formula  symmetry  system  theory  remark  result
Rb2CaMgSb2  P-4m2  neutral Rb-on-Ca antisite, 24-atom supercell  r²SCAN  -  net magnetic moment of the simulation cell (spin only) 1 Bohr magnetons; max. atomic spin moment ms 0.150 Bohr magnetons
Ni5Si  P-62m  -  PBEsol  -  cell parameter a 4.239 Å; c-axis lattice parameter 3.988 Å
KZrTe2  R3m  -  MACE-MPA-0 (machine-learned potential)  -  average volume per atom 32.2 Å³/atom
Y6ScAlN8  R-3m  neutral Y monovacancy (site 1 of 3), pure-element reservoirs, 48-atom supercell  PBEsol  doubtful: the cell isn't fully relaxed  energy of formation 8.97 eV
NbW3  Fm-3m  neutral Nb-on-W antisite (next to 4 Nb and 4 W), 32-atom supercell  AM05  -  average DOS within approximately ±0.4 eV of the Fermi level 0.433 states/eV per atom
AuCu3Al2  I41/amd  (001) facet, film thickness 11.5 Å  HSE12s  doubtful: it includes the strain energy of another functional's geometry  γ_surf 1.59 J/m2
Ti3NiS6  P-31c  substitutional Sn on the Ni site, 1 out of 4  r²SCAN  -  cell parameter a 5.898 Å; c-axis lattice parameter 11.97 Å; ⟨d⟩ from the doped site to its 6 NNs 2.847 Å; atomic volume change ΔΩ/Ω0 6.579 %
Y5TeSe5  C2/m  (010) facet, film thickness 8.6 Å  r²SCAN+SOC  -  average DOS within approximately ±0.2 eV of the Fermi level 0.346 states/eV per atom
AlB2-type NbB2  -  -  PET-OMAD-S (machine-learned potential)  -  average volume per atom 9.1 Å³/atom
La3PdAl3Si2  P31m  neutral Al-on-Si antisite, 27-atom supercell  r²SCAN  -  mean outward displacement of first-shell atoms from the defect site 0.018 Å; largest host-atom relaxation distance 0.086 Å
NiCuTe  F-43m  (110) surface, 10.2 Å film  LDA  -  average DOS within approximately ±0.2 eV of the Fermi level 0.509 states/eV per atom
V4AlSe8  F-43m  -  r²SCAN  -  formation enthalpy -0.97 eV/atom
PdNi3  P4/mmm  (110) surface, 5.5 Å film  PBEsol+DMFT  -  max. long-lived d moment (PM state) 0.818 Bohr magnetons; largest instantaneous d-electron local moment 1.048 Bohr magnetons; mass enhancement factor 7.036
BaMnF4  Cmc21  -  HSE06  not the ground state  total magnetic moment per atom 0.83 Bohr magnetons per atom
Li2O  P42/mnm  substitutional S on the O site, 1 out of 8  MACE-MPA-0 (machine-learned potential)  -  energy of substitution 2.56 eV
zinc-blende HgTe  -  substitutional Mn on the Hg site, 1 out of 16  LDA  doubtful: it includes the strain energy of another functional's geometry  energy of substitution 0.51 eV
SnGe4Se3Te2  Cm  neutral Sn-on-Te antisite (3-fold site), pure-element reservoirs, 30-atom supercell  r²SCAN  -  energy of formation 1.29 eV
Sc2PdZn6  C2/m  (100) facet, film thickness 9.0 Å  PBEsol  -  work function 3.73 eV
YGa3  R-3m  (0001) surface, 9.2 Å film  WC  -  average DOS within approximately ±0.2 eV of the Fermi level 0.694 states/eV per atom
Ni2Cu3Al5  Cm  -  LDA  -  average DOS within approximately ±0.4 eV of the Fermi level 0.293 states/eV per atom
SrGa2Te4  Cccm  -  PBEsol  -  isotropic shear modulus μ (Hill approximation) 16.83 GPa; Hill-averaged Young's modulus 41.78 GPa; VRH Poisson's ratio 0.241; longitudinal acoustic velocity (polycrystalline average) 2.996 km s⁻¹; aggregate shear-wave velocity VS 1.749 km s⁻¹; θD from the mean sound velocity 182.3 K
K3TeH  Pm-3m  Bi substituting for Te, 1 in 8  r²SCAN  -  energy of substitution 2.83 eV
BaPt4Ge12  Im-3  Al substituting for Pt, 1 in 8  HSE06  -  energy of substitution 1.68 eV
TiNi3Si8  R-3m  substitutional Ge on the Si site (site 1 of 4), dopant: Ge, 12.5%  LAK  -  average DOS within approximately ±0.4 eV of the Fermi level 0.363 states/eV per atom